Simulation summary

[r2SCAN] In3GaN2SbAs (Cm, monoclinic): D(E) averaged from about 0.4 eV below to about 0.4 eV above EF = 0.094 states/eV per atom, In3GaN2As2–In3GaN2Sb2 mixing energy (Cm endmembers as reference) = -3.552 meV/atom
[TPSS] Cu2SnSb (P-6m2, hexagonal): D(E) averaged from about 0.4 eV below to about 0.4 eV above EF = 0.375 states/eV per atom
[HSE06] ZrTaSi (P4/nmm, tetragonal): D(E) averaged from about 0.4 eV below to about 0.4 eV above EF = 0.349 states/eV per atom, max. Γ phonon freq. (computed cell) = 361.1 cm^-1
[r2SCAN] Rb2TaF4 (I4/mmm, tetragonal), on the lattice of Rb2VF4: D(E) averaged from about 0.4 eV below to about 0.4 eV above EF = 0.635 states/eV per atom, max. Γ phonon freq. (computed cell) = 558.4 cm^-1
[PBEsol] ordered V2Si0.25Ge0.75 (P422, tetragonal): D(E) averaged from about 0.4 eV below to about 0.4 eV above EF = 0.968 states/eV per atom, GH = 90.90 GPa, VRH-averaged elastic modulus E = 234.9 GPa, second-order elastic constant C11 = 292.8 GPa, second-order elastic constant C12 = 159.2 GPa, second-order elastic constant C13 = 117.9 GPa
[optB88-vdW] Nb2GaB (Cm): D(E) averaged from about 0.4 eV below to about 0.4 eV above EF = 0.396 states/eV per atom
[AM05] V3Zn6Al2Ga (C2/m, monoclinic), at 8 GPa: D(E) averaged from about 0.4 eV below to about 0.4 eV above EF = 0.385 states/eV per atom
[r2SCAN] HfGe (Fm-3m, cubic): D(E) averaged from about 0.4 eV below to about 0.4 eV above EF = 0.228 states/eV per atom, GH = 56.70 GPa, VRH-averaged elastic modulus E = 147.7 GPa, second-order elastic constant C11 = 279.9 GPa, second-order elastic constant C12 = 46.47 GPa, second-order elastic constant C44 = 33.36 GPa